First-principles data

GeO2N (Pm) | r2SCAN with spin–orbit coupling | valence-band spin splitting: 0.00 meV | SOC-induced conduction-band spin splitting: 0.00 meV